Task: estimate the PBE0-D3(BJ) on r2SCAN+rVV10 geometries result for the reaction Si-N + H2O → Si-OH + H-N of one molecule with one Si-N bond in hydrogenated amorphous silicon nitride (SiN:H) with 20% H (modelled as Si44N62H26) (lowest found in a search over such bonds) (remark: the same calculation in r2SCAN+rVV10 missed its lab check on reaction energies; the glass is a bond-switching model; includes a lasting rearrangement of the glass).
Answer: energy of the product minus that of the free molecule plus the empty glass -1.59 eV